{"formula": "CsKAg2O2", "sg": "No. 71", "xc": "AM05", "remark": "doubtful: it includes the strain energy of another functional's geometry", "mixing energy relative to CsAgO and KAgO in the I4/mmm structure [meV/atom]": 16.69}